Calculated properties

| compound | space group | functional | bulk modulus under hydrostatic pressure [GPa] |
|---|---|---|---|
| LuCuO3 | Pnma, No. 62 | r2SCAN+U, under hydrostatic pressure | 145 |
| brunogeierite (Fe2GeO4) | - | r2SCAN+U, under hydrostatic pressure | 187 |
| MgGa2SnN4 | Pmn2_1, No. 31 | r2SCAN, under hydrostatic pressure | 162 |
| orthorhombic NaTaO3 | Pnma, No. 62 | r2SCAN, under hydrostatic pressure | 133 |
| RuTeSe | P2_13, No. 198 | r2SCAN+rVV10, under hydrostatic pressure | 137 |
| ZrSnO4 | Cmmm, No. 65 | r2SCAN, under hydrostatic pressure | 206 |
| Au8(AsO4)7(PO4) | C2 | r2SCAN, under hydrostatic pressure | 21 |
| ilmenite-type ZnSnO3 | R-3 | r2SCAN, under hydrostatic pressure | 166 |
| NaCa2Si3O8(OH) | P-1 | r2SCAN, under hydrostatic pressure | 91 |
| HfSnO4 | Cmmm | r2SCAN, under hydrostatic pressure | 214 |
| Ca2Ge7O16 | P-4b2, No. 117 | r2SCAN, under hydrostatic pressure | 124 |